Simulation summary

1. Co2N (dicobalt nitride) (No. 58): r²SCAN bulk over shear modulus 2.02, longitudinal sound speed 6.44 km/s, transverse sound speed 3.52 km/s, mean sound speed 3.92 km/s, Debye temperature 558 K, minimum lattice thermal conductivity 1.7 W/(m K)
2. Tl2Cu(CO3)2 (P21/c): r²SCAN bulk over shear modulus 1.73, longitudinal sound speed 2.77 km/s, transverse sound speed 1.58 km/s, mean sound speed 1.76 km/s, Debye temperature 215 K, minimum lattice thermal conductivity 0.56 W/(m K)
3. PdTa2S5 (No. 12): r²SCAN (remark: metallic, and in good metals electrons carry most of the heat) bulk over shear modulus 2.95, longitudinal sound speed 3.72 km/s, transverse sound speed 1.80 km/s, mean sound speed 2.02 km/s, Debye temperature 224 K, minimum lattice thermal conductivity 0.57 W/(m K)
4. BiPt2Pd8 (No. 12): r²SCAN (remark: metallic, and in good metals electrons carry most of the heat) bulk over shear modulus 4.60, longitudinal sound speed 4.11 km/s, transverse sound speed 1.69 km/s, mean sound speed 1.91 km/s, Debye temperature 227 K, minimum lattice thermal conductivity 0.66 W/(m K)